First-principles data

formula, symmetry, case, functional, remark, result
YIr2GeP, I4mm, -, MACE-MPA-0 (machine-learned potential), -, K0 165 GPa
C12H18Cd2Cl4N6Se2, P-1, -, PET-OMat-S+D3(BJ) (machine-learned potential), -, volume per atom 12.3 Å³/atom
LaCrCl2F4, "I4/mmm, #139", spin polarization neglected, r2SCAN+rVV10, -, volume per atom 22.4 Å³/atom
CrCu3, "Pmmn, #59", -, GGA-PBEsol, not the ground state, formation energy 0.27 eV atom⁻¹
VW4Ge3, "I4/mcm, #140", -, r²SCAN, -, formation energy 0.06 eV atom⁻¹
Pt5Mn, "P4/mmm, #123", -, r2SCAN+SOC, not the ground state, N(E) within ~0.2 eV of EF 1.042 states/eV per atom; max. atomic spin moment ms 3.979 μB; maximum magnitude of the site-projected orbital moment 0.026 μB
Fe3Co2Al3, "R3m, #160", external pressure of 3 GPa, optPBE-vdW, -, N(E) within ~0.2 eV of EF 0.612 states/eV per atom; DOS spin polarization near EF 37.92 %; max. atomic spin moment ms 2.354 μB
Al2Te2S3, "C2/m, #12", lattice fixed to that of Ga2Te2S3, r2SCAN+D3(BJ), doubtful: two programs disagree under rev-vdW-DF2, conduction-band effective mass 0.63 mₑ
Cr5Co, "Cmmm, #65", -, GGA-PBEsol, doubtful, N(E) within ~0.2 eV of EF 0.763 states/eV per atom; DOS spin polarization near EF 41.95 %; max. atomic spin moment ms 1.119 μB; magnetocrystalline anisotropy per atom (positive favours an easy axis over an easy plane) 0.002 meV atom⁻¹; magnetocrystalline anisotropy energy per unit volume (positive values favor an easy axis) 0.034 MJ/m³; element-resolved orbital moment for the most magnetic element 0.042 μB
In2SSe2, R3m, -, LDA, doubtful: it includes the strain energy of another functional's geometry, formation energy -0.58 eV atom⁻¹
VCrFe4, "F-43m, #216", -, SCAN, doubtful, magnetic moment 1.89 Bohr magnetons per atom
ordered Sr2Ta0.5Nb0.5NO3, "Amm2, #38", -, GGA-PBEsol, -, volume per atom 14.6 Å³/atom
C6Cl2N4S2, "P2_1/c, #14", external pressure of 4 GPa, r2SCAN+D3(BJ), -, conduction-band effective mass 1.31 mₑ
Ag6Si2O7, "C2/m, #12", -, r²SCAN, -, formation energy -1.28 eV atom⁻¹
CFN, "Imm2, #44", -, HSE06+D3, -, theoretical band gap Eg 7.59 eV
Y4AuZn, P4/mmm, -, GGA-PBEsol, -, volume per atom 25.4 Å³/atom
AuAgIn2, "P3m1, #156", external pressure of 4 GPa, r²SCAN, -, volume strain εV -7.081 %
Ba4W2SO7, "C2/m, #12", -, GGA-PBEsol, -, K0 118 GPa
ordered Sc0.6In0.4N, "Immm, #71", -, LDA (VWN), -, conduction-band effective mass 0.30 mₑ
SrPdSb3, "I4mm, #107", -, GGA-PBEsol, -, K0 66 GPa
InAu2Sb, "P4/mmm, #123", -, LDA, -, volume per atom 22.0 Å³/atom
HfMnCoPt, "Pmmm, #47", -, BLYP, -, N(E) within ~0.2 eV of EF 0.563 states/eV per atom; Fermi velocity averaged over the Fermi surface 3.600 10⁵ m/s; DOS spin polarization near EF -83.70 %; max. atomic spin moment ms 3.364 μB
AlSCl, "R3m, #160", -, LDA, -, volume per atom 21.9 Å³/atom
ordered Al4.5In1.5N, "P-3m1, #164", -, MS-B86bl, -, N(E) within ~0.4 eV of EF 0.341 states/eV per atom
W2VS4Te2, "P3m1, #156", -, LDA, -, N(E) within ~0.2 eV of EF 0.426 states/eV per atom
Y3Pd4As4, "Immm, #71", -, GGA-PBEsol, -, N(E) within ~0.4 eV of EF 0.407 states/eV per atom
BiO2, "C2/c, #15", (100) in-plane biaxial strain of -3%, r²SCAN, doubtful: two programs disagree under PBEsol, E_strain 16.37 meV atom⁻¹
W2MoCo2Ni7, "C2/m, #12", (010) in-plane biaxial strain of -1.5%, r²SCAN, -, largest W–ligand distance in the first coordination shell 2.631 Å; strain perpendicular to the (010) plane 1.487 %
Mg6SnO8, "Fm-3m, #225", (001) in-plane biaxial strain of -1.5%, r2SCAN0, -, theoretical band gap Eg 6.85 eV
CaSc2TiP4, P2/m, -, vdW-DF-cx, -, N(E) within ~0.2 eV of EF 0.192 states/eV per atom
WC-type ZrTe, -, -, r2SCAN+rVV10, -, N(E) within ~0.2 eV of EF 0.143 states/eV per atom
MgAg2Sn, "P4/mmm, #123", -, HSE, doubtful, Fermi velocity averaged over the Fermi surface 11.76 10⁵ m/s